Calculated properties

* In-Zn-O in the amorphous phase (In:Zn at. ratio 1:1), H atom (of a hydroxyl; nearest O at 0.975 and 2.12 Å; its O has In at 2.13 Å (which has 6 O), In at 2.24 Å (6 O)) at interstitial H (charge +1; as a hydroxyl; nearest metals In at 2.6 Å, In at 2.6 Å, In at 2.8 Å, Zn at 2.9 Å and Zn at 3.1 Å): r²SCAN (remark: such values missed their lab check, which had only other elements; a learned potential made the glass) NQCC C_Q for ²H 0.269 MHz, asymmetry parameter of the nuclear quadrupole interaction 0.04
* In-Ga-O in the amorphous phase (In:Ga at. ratio 1:5), H atom (of a hydroxyl; nearest O at 0.982 and 1.76 Å; its O has Ga at 1.86 Å (which has 5 O), In at 2.26 Å (6 O)) at interstitial H (charge +1; as a hydroxyl; nearest metals Ga at 2.3 Å, Ga at 2.5 Å, Ga at 2.7 Å, In at 2.9 Å and In at 3.1 Å): HSE06 on r2SCAN geometries (remark: such values missed their lab check, which had only other elements; a learned potential made the glass) NQCC C_Q for ²H 0.239 MHz, asymmetry parameter of the nuclear quadrupole interaction 0.03
* In-Ga-O in the amorphous phase (In:Ga at. ratio 1:2), H atom (neighbours Ga at 1.68 Å (which has 4 O), In at 1.92 Å (5 O); nearest O at 2.38 and 2.49 Å; H at 2.04 Å) at an O vacancy holding two H (charge 0; as two H on metals; the missing O was bonded to 1 In and 2 Ga; nearest metals Ga at 2.0 Å, Ga at 2.2 Å, In at 2.3 Å, Ga at 2.8 Å and Ga at 3.5 Å): LAK on r2SCAN geometries (remark: such values missed their lab check, which had only other elements; a learned potential made the glass) NQCC C_Q for ²H 0.073 MHz, asymmetry parameter of the nuclear quadrupole interaction 0.20
* In-Ga-O in the amorphous phase (In:Ga at. ratio 3:1), H atom (neighbours Ga at 1.57 Å (which has 3 O), In at 2.37 Å (6 O); nearest O at 2.61 and 2.71 Å) at interstitial H (charge -1; as H on metal; nearest metals Ga at 1.6 Å, In at 2.4 Å, In at 3.1 Å, In at 3.3 Å and Ga at 3.6 Å): LAK on r2SCAN geometries (remark: such values missed their lab check, which had only other elements; a learned potential made the glass; usually not the lowest form at this charge; includes a lasting rearrangement of the glass) NQCC C_Q for ²H 0.075 MHz, asymmetry parameter of the nuclear quadrupole interaction 0.12
* amorphous mixed oxide of indium, gallium and zinc in the atomic proportions 10:1:1, H atom (of a hydroxyl; nearest O at 0.972 and 2.58 Å; its O has In at 2.16 Å (which has 5 O), In at 2.29 Å (6 O), In at 2.46 Å (6 O)) at interstitial H (charge +1; as a hydroxyl; nearest metals In at 2.7 Å, In at 2.7 Å, In at 2.7 Å, In at 3.2 Å and In at 3.2 Å): LAK on r2SCAN geometries (remark: such values missed their lab check, which had only other elements; a learned potential made the glass; the structure isn't a minimum in HSE06) NQCC C_Q for ²H 0.286 MHz, asymmetry parameter of the nuclear quadrupole interaction 0.02
* amorphous mixed oxide of indium, gallium and zinc in the atomic proportions 1:2:1, H atom (of a hydroxyl; nearest O at 0.972 and 2.23 Å; its O has Ga at 1.88 Å (which has 4 O), Ga at 2.04 Å (3 O)) at interstitial H (charge -1; as a hydroxyl; nearest metals Ga at 2.4 Å, Ga at 2.5 Å, In at 3.1 Å, Ga at 3.3 Å and Ga at 3.3 Å): LAK on r2SCAN geometries (remark: such values missed their lab check, which had only other elements; a learned potential made the glass; metals trap two of the electrons, and in HSE06 such forms are almost never as stable as charge +1; includes a lasting rearrangement of the glass) NQCC C_Q for ²H 0.282 MHz, asymmetry parameter of the nuclear quadrupole interaction 0.04
* Ga-Zn-O in the amorphous phase (Ga:Zn at. ratio 1:2), H atom (neighbours Zn at 1.68 Å (which has 3 O), Zn at 1.72 Å (3 O); nearest O at 2.94 and 2.94 Å) at an O vacancy holding one H (charge +1; as H on metal; the missing O was bonded to 1 Ga and 3 Zn; nearest metals Zn at 1.7 Å, Zn at 2.3 Å, Zn at 2.5 Å, Zn at 2.6 Å and Ga at 3.3 Å): LAK on r2SCAN geometries (remark: such values missed their lab check, which had only other elements; a learned potential made the glass; includes a lasting rearrangement of the glass) NQCC C_Q for ²H 0.067 MHz, asymmetry parameter of the nuclear quadrupole interaction 0.26
* amorphous mixed oxide of indium, gallium and zinc in the atomic proportions 2:3:1, H atom (neighbours In at 1.75 Å (which has 4 O), Ga at 1.86 Å (3 O); nearest O at 2.34 and 2.36 Å) at an O vacancy with one H 2.9 Å away (charge -1; as H on metal; the missing O was bonded to 1 In and 2 Ga; the metals nearest to the vacant site are Ga at 1.4 Å, Ga at 1.6 Å, In at 2.2 Å, Ga at 2.8 Å and Ga at 3.5 Å): HSE06 on r2SCAN geometries (remark: such values missed their lab check, which had only other elements; a learned potential made the glass; metals trap two of the electrons, and in HSE06 such forms are almost never as stable as charge +1) NQCC C_Q for ²H 0.080 MHz, asymmetry parameter of the nuclear quadrupole interaction 0.16
* In-Zn-O in the amorphous phase (In:Zn at. ratio 1:2), H atom (neighbours Zn at 1.62 Å (which has 3 O), Zn at 1.94 Å (4 O); nearest O at 2.39 and 2.67 Å) at an O vacancy holding one H (charge -1; as H on metal; the missing O was bonded to 2 In and 2 Zn; nearest metals In at 1.9 Å, Zn at 2.1 Å, Zn at 2.1 Å, In at 2.2 Å and Zn at 3.5 Å): LAK on r2SCAN geometries (remark: such values missed their lab check, which had only other elements; a learned potential made the glass; it may ionize in a larger cell; metals trap two of the electrons, and in HSE06 such forms are almost never as stable as charge +1) NQCC C_Q for ²H 0.066 MHz, asymmetry parameter of the nuclear quadrupole interaction 0.03
* amorphous In-Ga-Zn oxide (In:Ga:Zn = 1:4:1), H atom (neighbours Zn at 1.70 Å (which has 3 O), Ga at 1.80 Å (3 O); nearest O at 2.45 and 2.62 Å) at an O vacancy holding one H (charge -1; as H on metal; the missing O was bonded to 2 Ga and 1 Zn; nearest metals Ga at 1.3 Å, Ga at 1.7 Å, Zn at 2.1 Å, Ga at 3.0 Å and Ga at 3.5 Å): r²SCAN (remark: such values missed their lab check, which had only other elements; a learned potential made the glass; metals trap two of the electrons, and in HSE06 such forms are almost never as stable as charge +1) NQCC C_Q for ²H 0.048 MHz, asymmetry parameter of the nuclear quadrupole interaction 0.57
* amorphous mixed oxide of indium, gallium and zinc in the atomic proportions 3:2:1, H atom (of a hydroxyl; nearest O at 0.981 and 1.98 Å; its O has In at 2.26 Å (which has 6 O), In at 2.28 Å (7 O), In at 2.39 Å (6 O), In at 2.54 Å (6 O)) at interstitial H (charge +1; as a hydroxyl; nearest metals In at 2.6 Å, In at 2.7 Å, In at 2.7 Å, Ga at 2.8 Å and In at 3.0 Å): r²SCAN (remark: such values missed their lab check, which had only other elements; a learned potential made the glass) NQCC C_Q for ²H 0.251 MHz, asymmetry parameter of the nuclear quadrupole interaction 0.06
* Ga2O3 in the amorphous phase, H atom (of a hydroxyl; nearest O at 0.986 and 1.86 Å; its O has Ga at 1.87 Å (which has 4 O), Ga at 1.96 Å (5 O)) at interstitial H (charge -1; as a hydroxyl; nearest metals Ga at 2.5 Å, Ga at 2.5 Å, Ga at 2.7 Å, Ga at 2.9 Å and Ga at 3.1 Å): r²SCAN (remark: such values missed their lab check, which had only other elements; a learned potential made the glass; metals trap two of the electrons) NQCC C_Q for ²H 0.226 MHz, asymmetry parameter of the nuclear quadrupole interaction 0.11